Ag<sub>6</sub>Sr<sub>2</sub>Zn in No. 164; DFT (r2SCAN); free-carrier plasma frequency: 3.90 eV; Fermi velocity v<sub>F</sub> (rms): 6.15 ×10⁵ m/s; ρ·λ: 23.3 ×10⁻¹⁶ Ω m²; min. plasma freq.: 3.89 eV; maximum plasma energy ħω_p: 3.93 eV; figure of merit ρλ along the optimal transport axis: 20.6 ×10⁻¹⁶ Ω m²
Al<sub>3</sub>Co<sub>3</sub>Si<sub>4</sub> in No. 229; DFT (r2SCAN); free-carrier plasma frequency: 3.44 eV; Fermi velocity v<sub>F</sub> (rms): 4.84 ×10⁵ m/s; ρ·λ: 20.9 ×10⁻¹⁶ Ω m²
Hf<sub>3</sub>P<sub>2</sub>Sb<sub>2</sub>Ti in No. 156; DFT (r2SCAN); free-carrier plasma frequency: 2.37 eV; Fermi velocity v<sub>F</sub> (rms): 4.00 ×10⁵ m/s; ρ·λ: 39.3 ×10⁻¹⁶ Ω m²; min. plasma freq.: 2.05 eV; maximum plasma energy ħω_p: 2.51 eV; figure of merit ρλ along the optimal transport axis: 34.2 ×10⁻¹⁶ Ω m²
Al<sub>4</sub>Co<sub>3</sub>Pd in No. 123; DFT (r2SCAN); free-carrier plasma frequency: 4.15 eV; Fermi velocity v<sub>F</sub> (rms): 5.24 ×10⁵ m/s; ρ·λ: 16.4 ×10⁻¹⁶ Ω m²; min. plasma freq.: 3.84 eV; maximum plasma energy ħω_p: 4.29 eV; figure of merit ρλ along the optimal transport axis: 15.1 ×10⁻¹⁶ Ω m²
Au<sub>2</sub>NiSr<sub>8</sub> in No. 12; DFT (r2SCAN); free-carrier plasma frequency: 2.05 eV; Fermi velocity v<sub>F</sub> (rms): 3.16 ×10⁵ m/s; ρ·λ: 39.9 ×10⁻¹⁶ Ω m²; min. plasma freq.: 1.72 eV; maximum plasma energy ħω_p: 2.35 eV; figure of merit ρλ along the optimal transport axis: 31.6 ×10⁻¹⁶ Ω m²
Ag<sub>5</sub>Ge<sub>2</sub>Sr in No. 71; DFT (r2SCAN); free-carrier plasma frequency: 4.69 eV; Fermi velocity v<sub>F</sub> (rms): 7.45 ×10⁵ m/s; ρ·λ: 17.4 ×10⁻¹⁶ Ω m²; min. plasma freq.: 4.36 eV; maximum plasma energy ħω_p: 5.05 eV; figure of merit ρλ along the optimal transport axis: 15.5 ×10⁻¹⁶ Ω m²
As<sub>2</sub>GeNi<sub>5</sub> in No. 71; DFT (r2SCAN); free-carrier plasma frequency: 3.91 eV; Fermi velocity v<sub>F</sub> (rms): 3.40 ×10⁵ m/s; ρ·λ: 12.5 ×10⁻¹⁶ Ω m²; min. plasma freq.: 3.29 eV; maximum plasma energy ħω_p: 4.60 eV; figure of merit ρλ along the optimal transport axis: 9.54 ×10⁻¹⁶ Ω m²
Cu<sub>2</sub>GaNi<sub>6</sub> in No. 136; DFT (r2SCAN); free-carrier plasma frequency: 4.60 eV; Fermi velocity v<sub>F</sub> (rms): 3.21 ×10⁵ m/s; ρ·λ: 10.0 ×10⁻¹⁶ Ω m²; min. plasma freq.: 4.38 eV; maximum plasma energy ħω_p: 4.71 eV; figure of merit ρλ along the optimal transport axis: 9.86 ×10⁻¹⁶ Ω m²